Calculated properties

Q: What does r²SCAN+SOC give for CaRhBi2 [P4/nmm, #129] (remark: doubtful: it includes the strain energy of another functional's geometry)?
A: The E_form is -0.5 eV/atom.

Task: estimate the GGA-PBEsol result for the (11-20) facet of YH2Cl [P6/mmm, #191] (film 3.8 angstroms in thickness).
Answer: electron affinity χ 3.3 eV

Task: estimate the r²SCAN result for Zr4CoIrPt2Cu4Al4 [I-42m, #121].
Answer: ρ_calc 9.230 g/cc, mean nearest-neighbour distance 2.648 Å, a-axis length 6.249 Å, lattice parameter c 12.61 Å, average bond length from Ir to its 8 closest atoms 2.732 Å and average bond length from Co to its 8 closest atoms 2.643 Å

Q: What does HSE give for the (001) facet of Na2ThAg2Se4 [C2/m, #12] (film 13.9 angstroms in thickness)?
A: The ionization potential (IP) is 4.4 eV.